Simulation summary

Al2 S1 Se1 (space group P2/m)
functional: r2SCAN+D4
theoretical band gap: 1.54 eV

Lu2 Pd2 Sm1 (space group Cmmm)
functional: r2SCAN
ρ: 10.19 g cm⁻³
ΔE vs. competing phases: 23 meV atom⁻¹
total density of states (TDOS) at EF: 0.63 per eV per atom

(001) B2 O6 U1 surface (space group C2/c)
functional: r2SCAN+rVV10
valence band maximum below the vacuum level: 8.28 eV

(103) Ba5 Si3 surface (space group I4/mcm)
functional: r2SCAN+rVV10
surface energy γ: 0.65 J m-2

Al2 Se2 Te1 (space group Cmc2_1)
functional: HSE06
theoretical band gap: 2.62 eV

(001) Co1 Sb2 U1 surface (space group P4/nmm)
functional: RPBE
RPBE ΔE_ads(*H): 0.36 eV
E_ads of CO (RPBE): -0.81 eV
RPBE adsorption energy of H relative to that of CO: 1.17 eV

cubic AlN, doped with 10^15 cm⁻³ Mg, grown at 1100 °C with anion share 1 and 10^−1 bar of hydrogen, annealed at 1100 °C
functional: r2SCAN
remark: hydrogen from H2 or its compound with the anion, whichever gives it the lower chemical potential; an upper limit
log₁₀(compensating charge density/cm⁻³): 12

N1 O5 V1 (space group P2_1/m)
functional: r2SCAN+rVV10
magnetic moment per atom: 0.00 μB per atom